DFT results

According to r²SCAN+U, BaLa2Fe2O7 in I4/mmm has an energy above hull of 0.0 meV/atom and a density of 6.57 g/cm³.